First-principles data

ilmenite-type NiMnO3, -3% biaxial strain in (0001), no Poisson relaxation by HSE06 -> lowest ω_opt(Γ) (< 0 if imaginary) 214.6 cm^-1
AlFe4VSi2 (R-3m), biaxial ε_∥ = -0.75%, (10-10) plane by HSE06 -> calculated electronic band gap 1.44 eV
Sc3VO4Br4 (Fmm2), at 6 GPa by HSE06+D3(BJ) -> volume 17.2 A^3/atom
ZnCaO2 (Cmcm) by vdW-DF3-opt1 -> volume 12.2 A^3/atom
La2MgGeO6 (C2/m) by r2SCAN (remark: doubtful) -> directionally averaged hole effective mass (harmonic mean) 1.543 m_0
monoclinic HfO2 (P21/c), -2.4% uniaxial strain along [100] by r2SCAN -> lowest ω_opt(Γ) (< 0 if imaginary) 132.7 cm^-1, orientation-averaged phonon thermal conductivity at 300 K 13.69 W/(m K), Tr(κ_L)/3 at 300 K with zero isotopic mass variance 13.74 W/(m K); vs measured: unstrained HfO2 (monoclinic, P21/c): thermal conductivity 1.14 W/(m K)
MoTa2W3 (Amm2) by AM05 (remark: doubtful: it includes the strain energy of another functional's geometry) -> formation energy -0.11 eV atom⁻¹
NaK2IBr2 (Immm) by PBEsol -> electron effective mass m* 0.34 m_0